Computed values

We ran r²SCAN on HSE06 geometries on a scandium atom occupying a hafnium lattice site paired with a carbon atom occupying an oxygen lattice site in m-hafnium oxide (charge +2, spin 1/2, on the O site with 3 Hf at a mean 2.08 Å, about C1 symmetry, nucleus: O with 1 C at 1.42 Å and 3 Hf at 2.20 to 2.56 Å, 1.42 Å from the atom with the most spin) and found that its quadrupole coupling eQVzz/h of ¹⁷O is -7.77 MHz and its net spin on the atom (in its Voronoi cell) is 0.084 electrons.

We ran optB88-vdW//rev-vdW-DF2 on the reaction Al(C2H5)2(dmap)* → Al(C2H5)2* + dmap* on Al/Cu-terminated η2-CuAl(001) (axes b < c < a) (dmap: 1-dimethylamino-2-propoxide) (remark: this method puts whole depositions too far uphill) and found that its reaction energy (each species adsorbed separately) is 0.35 eV.

We ran LAK on r²SCAN geometries on an O atom (bonded to 4 In at 2.18 to 2.31 Å) in amorphous oxide of In and Zn in the atomic ratio 5:1 (quenched structure 6, no defects) (remark: such values missed their lab check; a learned potential made the glass) and found that its quadrupole coupling C_Q of ¹⁷O is 1.63 MHz.

We ran r²SCAN on an O atom (bonded to 3 Ga; 2.99 Å from the defect) at an O vacancy holding two H (charge +2; as one H on metal and a hydroxyl; the missing O was bonded to 3 Ga; nearest metals Ga at 1.8 Å, Ga at 1.8 Å, Ga at 2.5 Å, Ga at 3.3 Å and Ga at 3.4 Å) in amorphous oxide of Ga and Zn in the atomic ratio 5:1 (remark: such values missed their lab check; a learned potential made the glass) and found that its quadrupole coupling C_Q of ¹⁷O is 6.18 MHz and its field-gradient asymmetry η is 0.47.

We ran PBEsol on HSE06 geometries on a gold atom occupying a gallium lattice site in wurtzite gallium nitride (charge 0, spin 1, about Cs symmetry, nucleus: N with 3 Ga at 1.93 to 1.95 Å and 1 Au at 2.20 Å, 2.2 Å from the atom with the most spin, mean of 2 alike) (remark: the ground state is unsure) and found that its isotropic ¹⁴N hyperfine coupling a is 13.5 MHz, its axial ¹⁴N hyperfine coupling b (A∥ = a + 2b) is 7.97 MHz, its quadrupole coupling eQVzz/h of ¹⁴N is 2.15 MHz and its net spin on the atom (in its Voronoi cell) is 0.352 electrons.

When Co replacing Ti at the coherent interface between C54-TiSi2(001) and O-terminated α-quartz SiO2(0001) (replacing Ti 1.3 Å from the interface plane, one solute atom every 0.59 nm², surface cells coinciding 1:1, rotation angle 0.1°, SiO2 strained -2.9%/-3.4%, a-shortest, c-longest axis setting) is calculated with r²SCAN (remark: not checked against measurements; an idealized interface, with no sites tried inside the SiO2), the segregation energy from a substitutional site in bulk TiSi2 (negative if bound) is -1.07 eV.

We ran harmonic transition-state theory on r²SCAN+rVV10//rev-vdW-DF2 on the reaction Al(C2H5)3Cl* + TiCpCl2* → Ti(C2H5)CpCl2* + Al(C2H5)2Cl* on Al-terminated Al3Ti(110) (remark: the same calculation in rev-vdW-DF2 missed its lab check on barriers; a bond is so stretched that an adsorbate may be little more than its pieces; may include the slab's own magnetism; only an estimate, as no saddle converged) and found that its log10 of the backward rate constant in s⁻¹ (300 °C, per site at unit coverages) is 0.2.

We ran G0W0@ωB97X-D3(BJ)//ωB97X-D3(BJ) on gaseous AsCl2(OiPr) (name: dichloro(isopropoxy)arsine) and found that its binding energy of occupied level 7 (counted from the highest, with levels of like energy grouped) is 12.8 eV, its binding energy of occupied level 8 (counted from the highest, with levels of like energy grouped) is 13.1 eV, its binding energy of occupied level 9 (counted from the highest, with levels of like energy grouped) is 14.0 eV, its binding energy of occupied level 10 (counted from the highest, with levels of like energy grouped) is 14.1 eV, its binding energy of occupied level 11 (counted from the highest, with levels of like energy grouped) is 14.2 eV and its binding energy of occupied level 12 (counted from the highest, with levels of like energy grouped) is 15.4 eV.

We ran PBEsol on polar o-Hf0.5Zr0.5O2 with 3.12% of the cations replaced by Sr and 1.56% of the O sites left vacant as compensation (film orientation (001), biaxial strain -2%, one Zr16Hf15SrO63 SQS, switching path: uniform, via tetragonal) (remark: not checked against measurements) and found that its switching barrier is 52.0 meV per formula unit, its energy of the reversed state relative to the start, with the dopants left in place is 32.1 meV per formula unit and its spontaneous polarization (half the charge switched along c) is 53.8 μC/cm².

We ran TASK on a near-interface hydrogen interstitial in HfO2/SiO2/strained Si0.75Ge0.25(001) (lattice-matched in plane to Si) (0.3 Å into the amorphous SiO2 from interface 4, the lower (001) face of Si0.75Ge0.25 against SiO2, bonded to 1 O at charge +1, bonded to 1 Si at charge -1) (remark: one site in one model; a metastable level in HSE06; its rebonding leaves an atom further out short of a bond; its depth differs with its charge; the same calculation in HSE06 missed its lab check) and found that its transition level above valence band of Si0.75Ge0.25 (+1/0) is 0.63 eV.

When a carbon atom occupying a boron lattice site paired with a carbon atom occupying a boron lattice site in cubic boron nitride (charge -1, spin 1/2, about C1 symmetry, nucleus: B with 4 N at 1.53 to 1.56 Å, 2.5 Å from the atom with the most spin) is calculated with r²SCAN on HSE06 geometries (remark: this charge is never the stable one), the net spin on the atom (in its Voronoi cell) is 0.014 electrons.

When a Si atom (bonded to 4 Si at 2.36 to 2.53 Å; 4.2 Å from the defect's centre; 7.1 Å into the Si from the interface) at interstitial H (charge -1; 8.5 Å into the Si from the interface) in a stack of SiO2/Si(111) is calculated with HSE06 ΔSCF (remark: atoms' shifts narrowly missed their lab check; one small model of the interface; the frozen core made Si's shifts 12% too large in test molecules), the core-level Si 2p binding-energy shift (relative to the mean line inside the Si without the defect) is -0.79 eV.

When an In dangling bond (backed by two P and one O) (charge +1; 0.6 Å into the InP from the interface; nearest its centre are In at 0.0 Å, O at 2.1 Å and O at 2.3 Å) in a stack of Al2O3 film on the In-terminated InP(001) substrate is calculated with PBEsol on HSE06 geometries (remark: atoms' shifts narrowly missed their lab check; one small model of the interface; the defect has rebonded away from its first site), the initial-state Al 2p binding-energy shift caused by the defect (one atom 3.5 Å from the defect's centre) is 0.23 eV, the initial-state O 1s binding-energy shift caused by the defect (one atom 3.7 Å from the defect's centre) is 0.11 eV, the initial-state In 3d binding-energy shift caused by the defect (one atom 3.8 Å from the defect's centre) is 0.24 eV, the initial-state In 3d binding-energy shift caused by the defect (one atom 3.9 Å from the defect's centre) is 0.32 eV, the initial-state O 1s binding-energy shift caused by the defect (one atom 4.0 Å from the defect's centre) is 0.20 eV and the initial-state In 3d binding-energy shift caused by the defect (one atom 4.1 Å from the defect's centre, the lower in value of 2 sorts there) is 0.05 eV.

When an ordered monolayer of C6H6O (R-OH → RO* + ½ H2, R = phenyl) on clean Pt(111) (packing density 5 molecules/nm², 2 per supercell) is calculated with optB88-vdW on rev-vdW-DF2 geometries (remark: not checked against measurements; noisy by about 0.05 eV), the work function of the uncoated surface is 6.00 eV.

We ran LAK on r²SCAN geometries on a Ga atom (with a share of the trapped electrons; neighbours O at 1.85, 1.88 and 1.88 Å; nearest metal In at 2.54 Å; 2.83 Å from the defect) at an O vacancy holding one H (charge -1; as H on metal; the missing O was bonded to 3 In and 1 Ga; nearest metals Ga at 1.8 Å, In at 2.2 Å, In at 2.4 Å, In at 2.7 Å and Ga at 2.8 Å) in amorphous oxide of In and Ga in the atomic ratio 1:2 (remark: such values missed their lab check; a learned potential made the glass; metals trap two of the electrons, and in HSE06 such forms are almost never as stable as charge +1; includes a lasting rearrangement of the glass) and found that its quadrupole coupling C_Q of ⁷¹Ga is -14.8 MHz and its field-gradient asymmetry η is 0.60.

We ran r²SCAN+rVV10 on the reaction Y-O + NH3 → Y-NH2 + H-O of one molecule with one Y-O bond in non-crystalline Y2Si2O7 (attack at Y in 7-fold O coordination, breaking a typical 2.3 Å bond to O, which has 1 Si and 3 Y nearest neighbors and bond angles of 98°, 105° and 129° with that bond) (remark: a learned potential made the glass; the attacked bond doesn't fully break) and found that its calculated gap of the cell at Γ (at the transition state) is 4.17 eV and its calculated gap of the cell at Γ (in the product) is 4.20 eV.

When an ordered monolayer of the carboxylic acid C12H24O3 (R-COOH → RCOO* + H*, R = 11-hydroxyundecyl, H* on a surface anion) on bare (10-10) surface of AlN (packing density 3.24 molecules/nm², 1 per supercell) is calculated with rev-vdW-DF2, the number of gauche bonds in the tails is 0 per cell, the mean number of bonds to the surface is 2 per molecule and the mean bond length from the molecule's O to the surface's Al is 1.89 Å.

When the surface reaction SiH4* + Br* → SiH3* + HBr* on ScSi(010) (setting c < a < b) with a mixed Sc/Si surface termination is calculated with rev-vdW-DF2 (remark: not checked against measurements), the reaction energy (each species adsorbed separately) is 2.32 eV.

When the band of the skeletal bend at C bonded to two C and three Ru (one mode per cell) at the reacting site after the step RuCp2 → C10H9Ru* + H* (RuCp2 dissociates at a C-H bond of a ring) on Ru(0001) covered by a quarter monolayer of hcp-hollow O in a (2×2) structure (simulation cell of 1.0 nm²) is calculated with PBEsol (remark: such values missed their lab check in r2SCAN+rVV10; the product may have lower forms), the harmonic wavenumber is 540 cm-1.

When SiH3SiH2 adsorbed on Si-terminated NiSi2(111) precovered with 9.5 Cl per nm² (1.15 nm² cell) is calculated with RPBE//rev-vdW-DF2 (remark: the same calculation in rev-vdW-DF2 missed its lab check on clean surfaces; the surface itself rearranges; the layer rearranges into a higher form than its reference, and a lower one may exist), the formation energy (against SiH4(g) and H2(g)) is 1.86 eV and the change in adsorption energy from the clean surface (positive if weaker) is 2.01 eV.

When an In atom (bonded to 5 O; 3.99 Å from the defect) at an O vacancy (charge +2; the missing O was bonded to 3 In; nearest metals In at 2.5 Å, In at 2.6 Å, In at 2.9 Å, Ga at 3.1 Å and In at 3.2 Å) in amorphous oxide of In and Ga in the atomic ratio 3:1 is calculated with LAK on r²SCAN geometries (remark: such values missed their lab check, which had only other elements; a learned potential made the glass; includes a lasting rearrangement of the glass), the quadrupole coupling C_Q of ¹¹⁵In is -325 MHz.

We ran transition-state theory on r²SCAN+rVV10 on the reaction Si-O + H2 → Si-H + H-O of one molecule with one Si-O bond in densified amorphous SiO2 (at one 1.65 Å bond picked for a low transition state, with the attacked Si bonded to 4 O, and the leaving O to 2 Si at an angle of 124° to the bond) (remark: not checked against measurements; the glass is a bond-switching model; no tunnelling or back reaction) and found that its log10 of the prefactor in s⁻¹ (including the zero-point term, 900 °C) is 12.3.

When the band of the rock of NH2 bonded to Hf (one mode per cell) at the reacting site after the step N-HfCl2(NH2)* + NH3 → N-HfCl(NH2)2* + HCl (earlier: HfCl4 binds at N-H and loses Cl as HCl, then NH3 replaces the grafted group's Cl with NH2, releasing HCl) on β-Si3N4(0001) with surface densities of 6.0 nm⁻² for NH2 and 6.0 nm⁻² for NH (simulation cell of 1.5 nm²) is calculated with rev-vdW-DF2 (remark: such values missed their lab check in r2SCAN+rVV10; the product may have lower forms; less sure, as it couples to atoms that were held), the harmonic wavenumber is 628 cm-1.

When the second intermediate in the aqueous cleavage of the Ti-O bond of Ti(OSiH3)2(OH)-OSiH3 (a cluster model of a silicate of Ti) by H3PO4 (3 further explicit waters, etchant at 1 mol/L, a path on which the metal first binds the new group; at this point: with the bond whole and a new group other than water on the metal) is calculated with ωB97M-V/SMD//B3LYP-D4, the Ti-O Wiberg bond order (bond to the leaving group) is 0.29, the intrinsic atomic orbital charge on the central Ti is 1.47 e and the intrinsic atomic orbital charge on the leaving O is -0.86 e.